First-principles data

compound  case  method  remark  result
gaseous SiCl2(NMe2)  name: dichloro(dimethylamido)silicon  PBE0-D3(BJ)//ωB97X-D3(BJ)  not checked against measurements  vertical ionization energy 7.77 eV; adiabatic IE 6.73 eV; electron affinity at the fixed neutral geometry 1.03 eV; adiabatic electron affinity E<sub>ea</sub> 2.14 eV; anion VDE 3.13 eV
gaseous InMe(NEt2)  name: (diethylamido)(methyl)indium  B2GP-PLYP-D3(BJ)//ωB97X-D3(BJ)  not checked against measurements  vertical ionization energy 6.96 eV; adiabatic IE 5.65 eV; electron affinity at the fixed neutral geometry 1.07 eV; adiabatic electron affinity E<sub>ea</sub> 1.59 eV; anion VDE 1.86 eV
gaseous ReCl  name: rhenium monochloride  r2SCAN-D4//ωB97X-D3(BJ)  not checked against measurements; includes a large, rough spin-orbit shift; a ground state's spin is unsure  vertical ionization energy 7.68 eV; adiabatic IE 7.66 eV; electron affinity at the fixed neutral geometry 1.37 eV; adiabatic electron affinity E<sub>ea</sub> 1.59 eV
gaseous MoCl(CO)3  name: tricarbonylchloromolybdenum  ωB97M-V//ωB97X-D3(BJ)  not checked against measurements  vertical ionization energy 8.68 eV; adiabatic IE 8.14 eV; electron affinity at the fixed neutral geometry 2.87 eV; adiabatic electron affinity E<sub>ea</sub> 3.22 eV; anion VDE 3.63 eV